Simulation summary

Sr₃CaZr₄N₈ (No. 12) was studied in r2SCAN (remark: doubtful: the cell and its end members may not have kept one structure), where its energy of mixing from CaZrN2 and SrZrN2 in the Imma structure equals 36.33 meV/atom.